Simulation summary

When strontium zirconium selenide (SrZrSe₃) (#194) (at a pressure of 0.5 GPa) is calculated with PBEsol (remark: doubtful), the average DOS within approximately ±0.2 eV of the Fermi level is 0.282 states/eV per atom.